Within ωB97X-D3(BJ), gaseous Ta(SiMe3)F4 (name: tetrafluoro(trimethylsilyl)tantalum) is found to have a θ_max(F–Ta–Si) of 111 °.